Computed values

According to LAK, monoclinic Ga8AsP3Sb4 (C2) (remark: doubtful: it includes the strain energy of another functional's geometry) has a formation energy per atom of -0.37 eV/atom. According to HSE, cubic MnPtPdCu (F-43m) (remark: not the ground state) has a lowest zone-center optical phonon frequency (negative if imaginary) of 131.6 cm^-1. According to HSE, hexagonal Y3Pt2Hg3 (P-62m) has a density of states N(E) averaged over approximately EF ± 0.2 eV of 0.461 states/eV per atom. According to PET-OMat-S (machine-learned potential), rhombohedral Ta6Ni7 (R-3m) has a lowest zone-center optical phonon frequency (negative if imaginary) of 59.64 cm^-1.